Calculated properties

At the RPA+ on r2SCAN's orbitals level, Ga-vacancy-assisted migration of Ga-site Y in GaN (wurtzite, q=-3) (remark: this method missed its lab check) shows a migration energy barrier Em within the (0 0 1) plane of 2.61 eV.